With binary-encounter-Bethe (BEB) theory on G0W0 levels//ωB97X-D3(BJ), we obtain for gaseous SeCl(OiPr) (name: chloro(isopropoxo)selenium) (remark: not checked against measurements) a total electron-impact ionization cross section Q$_{ion}$(10 eV) of 0.229 Å², a total electron-impact ionization cross section Q$_{ion}$(12 eV) of 0.753 Å², a total electron-impact ionization cross section Q$_{ion}$(15 eV) of 2.62 Å², a total electron-impact ionization cross section Q$_{ion}$(20 eV) of 6.63 Å², a total electron-impact ionization cross section Q$_{ion}$(30 eV) of 12.4 Å² and a total electron-impact ionization cross section Q$_{ion}$(50 eV) of 17.0 Å².

Calculations on gaseous NiH(dmamp) (name: (1-dimethylamino-2-methyl-2-propoxo)hydridonickel) with binary-encounter-Bethe (BEB) theory on G0W0 levels//ωB97X-D3(BJ) (remark: not checked against measurements) yield a total electron-impact ionization cross section Q$_{ion}$(10 eV) of 0.227 Å², a total electron-impact ionization cross section Q$_{ion}$(12 eV) of 0.981 Å², a total electron-impact ionization cross section Q$_{ion}$(15 eV) of 2.94 Å², a total electron-impact ionization cross section Q$_{ion}$(20 eV) of 7.65 Å², a total electron-impact ionization cross section Q$_{ion}$(30 eV) of 15.0 Å² and a total electron-impact ionization cross section Q$_{ion}$(50 eV) of 21.9 Å².

With binary-encounter-Bethe (BEB) theory on G0W0 levels//ωB97X-D3(BJ), we obtain for gaseous MeNHNH2 (name: methylhydrazine) (remark: not checked against measurements) a total electron-impact ionization cross section Q$_{ion}$(10 eV) of 0.0482 Å², a total electron-impact ionization cross section Q$_{ion}$(12 eV) of 0.473 Å², a total electron-impact ionization cross section Q$_{ion}$(15 eV) of 1.17 Å², a total electron-impact ionization cross section Q$_{ion}$(20 eV) of 2.85 Å², a total electron-impact ionization cross section Q$_{ion}$(30 eV) of 5.49 Å² and a total electron-impact ionization cross section Q$_{ion}$(50 eV) of 7.84 Å².

Calculations on gaseous AuCl(NH3) (name: amminechlorogold) with binary-encounter-Bethe (BEB) theory on Hartree-Fock orbitals with an ωB97M-V threshold (remark: not checked against measurements) yield a total electron-impact ionization cross section Q$_{ion}$(10 eV) of 0.273 Å² and a total electron-impact ionization cross section Q$_{ion}$(12 eV) of 1.17 Å².

Calculations on gaseous Me-amd (name: the neutral radical of the N,N'-dimethylacetamidinato ligand) with binary-encounter-Bethe (BEB) theory on G0W0 levels//ωB97X-D3(BJ) (remark: not checked against measurements) yield a total electron-impact ionization cross section Q$_{ion}$(10 eV) of 0.0540 Å², a total electron-impact ionization cross section Q$_{ion}$(12 eV) of 0.616 Å², a total electron-impact ionization cross section Q$_{ion}$(15 eV) of 1.87 Å², a total electron-impact ionization cross section Q$_{ion}$(20 eV) of 5.19 Å², a total electron-impact ionization cross section Q$_{ion}$(30 eV) of 10.2 Å² and a total electron-impact ionization cross section Q$_{ion}$(50 eV) of 14.4 Å².

With binary-encounter-Bethe (BEB) theory on G0W0 levels//ωB97X-D3(BJ), we obtain for gaseous GaH2(NH2) (name: amidodihydridogallium) (remark: not checked against measurements) a total electron-impact ionization cross section Q$_{ion}$(10 eV) of 0.00974 Å², a total electron-impact ionization cross section Q$_{ion}$(12 eV) of 0.331 Å², a total electron-impact ionization cross section Q$_{ion}$(15 eV) of 1.19 Å², a total electron-impact ionization cross section Q$_{ion}$(20 eV) of 2.69 Å², a total electron-impact ionization cross section Q$_{ion}$(30 eV) of 4.71 Å² and a total electron-impact ionization cross section Q$_{ion}$(50 eV) of 6.38 Å².

With binary-encounter-Bethe (BEB) theory on Hartree-Fock orbitals with an ωB97M-V threshold, we obtain for gaseous AlMe2(vinyl) (name: dimethyl(vinyl)aluminium) (remark: not checked against measurements) a total electron-impact ionization cross section Q$_{ion}$(10 eV) of 0.0304 Å² and a total electron-impact ionization cross section Q$_{ion}$(12 eV) of 0.781 Å².

With binary-encounter-Bethe (BEB) theory on G0W0 levels//ωB97X-D3(BJ), we obtain for gaseous ZnEt2(NCMe) (name: (acetonitrile)diethylzinc) (remark: not checked against measurements) a total electron-impact ionization cross section Q$_{ion}$(10 eV) of 0.479 Å², a total electron-impact ionization cross section Q$_{ion}$(12 eV) of 1.23 Å², a total electron-impact ionization cross section Q$_{ion}$(15 eV) of 3.58 Å², a total electron-impact ionization cross section Q$_{ion}$(20 eV) of 8.29 Å², a total electron-impact ionization cross section Q$_{ion}$(30 eV) of 15.3 Å² and a total electron-impact ionization cross section Q$_{ion}$(50 eV) of 21.1 Å².

Calculations on gaseous YCl2(NEtMe) (name: dichloro(ethylmethylamido)yttrium) with binary-encounter-Bethe (BEB) theory on G0W0 levels//ωB97X-D3(BJ) (remark: not checked against measurements) yield a total electron-impact ionization cross section Q$_{ion}$(10 eV) of 0.203 Å², a total electron-impact ionization cross section Q$_{ion}$(12 eV) of 0.949 Å², a total electron-impact ionization cross section Q$_{ion}$(15 eV) of 3.99 Å², a total electron-impact ionization cross section Q$_{ion}$(20 eV) of 9.30 Å², a total electron-impact ionization cross section Q$_{ion}$(30 eV) of 16.4 Å² and a total electron-impact ionization cross section Q$_{ion}$(50 eV) of 22.0 Å².

Calculations on gaseous SiFI2 (name: fluorodiiodosilyl radical) with binary-encounter-Bethe (BEB) theory on G0W0 levels//ωB97X-D3(BJ) (remark: not checked against measurements) yield a total electron-impact ionization cross section Q$_{ion}$(10 eV) of 0.141 Å², a total electron-impact ionization cross section Q$_{ion}$(12 eV) of 1.42 Å², a total electron-impact ionization cross section Q$_{ion}$(15 eV) of 4.00 Å², a total electron-impact ionization cross section Q$_{ion}$(20 eV) of 7.56 Å², a total electron-impact ionization cross section Q$_{ion}$(30 eV) of 11.9 Å² and a total electron-impact ionization cross section Q$_{ion}$(50 eV) of 14.5 Å².

With binary-encounter-Bethe (BEB) theory on G0W0 levels//ωB97X-D3(BJ), we obtain for gaseous Hf(NHMe)4 (name: tetrakis(methylamido)hafnium) (remark: not checked against measurements) a total electron-impact ionization cross section Q$_{ion}$(10 eV) of 0.987 Å², a total electron-impact ionization cross section Q$_{ion}$(12 eV) of 2.50 Å², a total electron-impact ionization cross section Q$_{ion}$(15 eV) of 5.59 Å², a total electron-impact ionization cross section Q$_{ion}$(20 eV) of 12.0 Å², a total electron-impact ionization cross section Q$_{ion}$(30 eV) of 20.7 Å² and a total electron-impact ionization cross section Q$_{ion}$(50 eV) of 27.7 Å².

With binary-encounter-Bethe (BEB) theory on Hartree-Fock orbitals with an ωB97M-V threshold, we obtain for gaseous PMe2(tBu) (name: (tert-butyl)dimethylphosphine) (remark: not checked against measurements) a total electron-impact ionization cross section Q$_{ion}$(10 eV) of 0.501 Å², a total electron-impact ionization cross section Q$_{ion}$(12 eV) of 1.10 Å², a total electron-impact ionization cross section Q$_{ion}$(15 eV) of 2.72 Å², a total electron-impact ionization cross section Q$_{ion}$(20 eV) of 7.19 Å², a total electron-impact ionization cross section Q$_{ion}$(30 eV) of 13.8 Å² and a total electron-impact ionization cross section Q$_{ion}$(50 eV) of 19.1 Å².